Calculated properties

[r²SCAN] Mg4AlSn (P4/mmm), (101)-oriented surface, 15.4 Å thick (remark: doubtful): average DOS within approximately ±0.2 eV of the Fermi level = 0.342 states/eV per atom
[r2SCAN+rVV10] RuNi4Al5 (C2/m), (100)-oriented surface, 5.9 Å thick: average DOS within approximately ±0.2 eV of the Fermi level = 0.435 states/eV per atom
[vdW-DF-cx] CaAg4Zn2 (I4/mmm): average DOS within approximately ±0.2 eV of the Fermi level = 0.340 states/eV per atom
[r2SCAN+SOC] ZrTa2Ir2Ga2 (R-3m), (10-11)-oriented surface, 11.1 Å thick: average DOS within approximately ±0.2 eV of the Fermi level = 0.652 states/eV per atom
[rVV10] Hf3TaSe8 (P2/m), ultrathin sheet, 1L: average DOS within approximately ±0.2 eV of the Fermi level = 0.318 states/eV per atom
[r²SCAN] Mg3Pd (P63/mmc), (11-20)-oriented surface, 9.2 Å thick (remark: doubtful): average DOS within approximately ±0.2 eV of the Fermi level = 0.472 states/eV per atom
[LDA] titanium ditelluride (P63mc), ultrathin sheet, 1L: average DOS within approximately ±0.2 eV of the Fermi level = 0.500 states/eV per atom
[PBEsol] ScPdAuZn (F-43m), (110) surface, 11.3 Å film (remark: doubtful: the k-mesh, or the interpolation on it, may be too coarse): average DOS within approximately ±0.2 eV of the Fermi level = 0.586 states/eV per atom